DFT results

[DFT-PBEsol] AcAgOSe in P4/nmm, No. 129: direction-averaged hole mass mh (harmonic mean) = 0.354 mₑ, Hill shear modulus = 36.14 GPa, VRH Young's modulus = 93.11 GPa, elastic constant C11 = 145.9 GPa, elastic constant C12 = 49.47 GPa
[MS0] MnIrPtAl in F-43m, No. 216: density of states N(E) averaged over approximately EF ± 0.2 eV = 0.476 states/eV per atom, average electron speed at the Fermi level = 4.400 10⁵ m/s, degree of spin polarisation around EF = -21.22 %, maximum site-projected spin moment = 3.891 Bohr magnetons
[DD-RSH-CAM+SOC] LaAgOSe in P4/nmm, No. 129, +1% axial strain in the [001] direction: computed direct band gap = 2.456 eV
[DFT-PBEsol] CuCdHgAs2O8 in P1, No. 1 (remark: doubtful: the cell and its end members may not have kept one structure): ΔH_mix relative to CuCd2As2O8 (P-1) and CuHg2As2O8 (P-1) = 8.316 meV/atom
[MACE-MPA-0 (machine-learned potential)] alpha-SnS in Pnma, +3% biaxial strain in the (001) plane, other dimensions held (remark: without LO-TO splitting): maximum zone-center phonon frequency (no LO-TO splitting) = 293 cm^-1
[DFT-PBEsol] AgInGeS4 in I-4: mean atomic volume = 23.9 Å³ per atom
[PET-OMAD-S (machine-learned potential)] Ca2AgY in P4mm, No. 99: heat of formation = -0.13 eV atom⁻¹
[hybrid DFT (HSE06)] AlGaNAs in Pmc2_1, No. 26: heat of formation = -0.52 eV atom⁻¹
[PBEsol0] LaScIn2O6 in R-3, No. 148, +0.8% axial strain in the [11-20] direction: computed direct band gap = 5.111 eV
[DFT (r2SCAN)] AgNi3AuSn in R3m: mean atomic volume = 14.9 Å³ per atom
[DFT-PBEsol] CaMg3Te4 in P-43m, No. 215: Hill shear modulus = 7.19 GPa, VRH Young's modulus = 20.13 GPa, maximum zone-centre phonon frequency ω_max of the modelled cell = 261.7 cm^-1, ΔH_mix relative to MgTe (F-43m) and CaTe (F-43m) = 21.61 meV/atom, Poisson's ratio from the Hill-averaged bulk and shear moduli = 0.400, vL (polycrystal) = 3.451 km s⁻¹
[DFT (r2SCAN)] Co4Rh in I4/m: net spin moment = 1.72 Bohr magnetons per atom
[SCAN+rVV10] AlGaSnI6 in R3, No. 146: direction-averaged hole mass mh (harmonic mean) = 1.038 mₑ
[optB88-vdW] TiPt in Cmcm, No. 63 (remark: doubtful: it includes the strain energy of another functional's geometry): heat of formation = -0.93 eV atom⁻¹
[mBEEF] Rb2Cd2SSe2 in C2/m, No. 12 (remark: doubtful): direction-averaged hole mass mh (harmonic mean) = 0.877 mₑ
[MS0] NaS3 in Imm2, No. 44: density of states N(E) averaged over approximately EF ± 0.2 eV = 0.160 states/eV per atom, average electron speed at the Fermi level = 5.471 10⁵ m/s
[hybrid DFT (HSE06)] Ti2Si in Immm, on the lattice of Ti2Ga: density of states N(E) averaged over approximately EF ± 0.2 eV = 0.584 states/eV per atom, average electron speed at the Fermi level = 4.157 10⁵ m/s
[HISS] BaSrPb2O6 in Imm2, No. 44: min. optical phonon freq. at Γ (imag. as negative) = -47.09 cm^-1
[DFT (r2SCAN)] Mg7Se3Te4 in R3m, No. 160 (remark: without LO-TO splitting): maximum zone-center phonon frequency (no LO-TO splitting) = 323 cm^-1
[DFT-PBEsol] ScAuO2 in R-3m, No. 166 (remark: without LO-TO splitting): maximum zone-center phonon frequency (no LO-TO splitting) = 663 cm^-1
[HSE12s] ScCo3B2 in P6/mmm, No. 191: density of states N(E) averaged over approximately EF ± 0.2 eV = 0.241 states/eV per atom
[DFT-PBEsol] BeCd2ZnSe4 in R3m: mean atomic volume = 23.7 Å³ per atom
[DFT-PBEsol] YSeCl in F-43m, No. 216: mean atomic volume = 24.8 Å³ per atom
[PET-OMAD-S (machine-learned potential)] PtAlPb in F-43m, No. 216: Hill shear modulus = 14.35 GPa, VRH Young's modulus = 41.22 GPa, elastic constant C11 = 127.7 GPa, elastic constant C12 = 96.93 GPa, elastic constant C44 = 13.70 GPa, Poisson's ratio from the Hill-averaged bulk and shear moduli = 0.436
[DFT-PBEsol] kesterite CuAgZnSnS4: maximum zone-centre phonon frequency ω_max of the modelled cell = 325.4 cm^-1, ΔH_mix relative to Cu2ZnSnS4 (I-4) and Ag2ZnSnS4 (I-4) = 8.018 meV/atom
[DFT-PBEsol] MgHgGe2As4 in I-4, No. 82 (remark: without LO-TO splitting): maximum zone-center phonon frequency (no LO-TO splitting) = 291 cm^-1
[PET-OMAD-S (machine-learned potential)] Sr3Al2As4 in C2/m, No. 12 (remark: without LO-TO splitting): maximum zone-center phonon frequency (no LO-TO splitting) = 369 cm^-1
[DFT-PBEsol] Cd2Zn3SSe4 in Cm, No. 8: computed band gap = 0.91 eV
[MN12-SX] CsKBe2Br6 in Cm, No. 8: computed band gap = 4.72 eV
[DFT (LDA)] MgHgZnS3 in P3m1: heat of formation = -0.87 eV atom⁻¹
[DFT (r2SCAN)] Na6Al2AsP3 in Cm, No. 8: density ρ = 2.189 g/cm^3, mean nearest-neighbour (NN) spacing = 2.647 angstrom, a-axis lattice constant = 14.92 angstrom, unit-cell edge length b = 6.043 angstrom, c-axis lattice parameter = 6.791 angstrom, lattice parameter β (conventional cell) = 116.9 deg
[DFT (r2SCAN)] TiNiGe in Pnma, -1.5% biaxial strain in the (001) plane: min. optical phonon freq. at Γ (imag. as negative) = 114.2 cm^-1